## potassium orthovanadate(100) in I-42m, 5.6 Å thick
r²SCAN+rVV10 results
γ<sub>surf</sub>: 0.3 J/m2

## ZnSr<sub>2</sub>PAs in P2<sub>1</sub>/m
HISS results
computed direct band gap: 1.468 eV
directional harmonic mean hole mass ⟨1/m<sub>h</sub>*⟩⁻¹: 0.245 m0

## Pd6Au2Ag in C2/m, (100) surface, 8.4 Å film
TM results
near-Fermi-level density of states (DOS, window half-width ≈ 0.2 eV): 1.419 states/eV per atom

## TaMn4Al3 in P4/mmm, (110) surface, 4.2 Å film
HSE06 results
remark: doubtful: it includes the strain energy of another functional's geometry
γ<sub>surf</sub>: 1.5 J/m2

## B-vanadium pentoxide, Pt at the vanadium position (Pt<sub>V</sub>), doped with 8.33% platinum
PBEsol results
net μ<sub>spin</sub> per cell: 1 Bohr magnetons
largest atomic spin magnetic moment: 0.243 Bohr magnetons

## TlBaSb(10-10) in P6<sub>3</sub>mc, 16.7 Å thick
HSE06 results
ionization potential: 3.4 eV

## Co2WSi3 in P-4m2, neutral Co vacancy, 24-atom cell, from the pure elements
PBEsol results
E<sub>f</sub>: 3.6 eV

## Zn<sub>2</sub>Hg<sub>3</sub>MgTe<sub>6</sub> in P3m1, neutral Hg self-interstitial (Hg<sub>i</sub>), calculated in a cell of 36 atoms
PBEsol results
maximum atomic displacement in the host lattice: 0.650 Å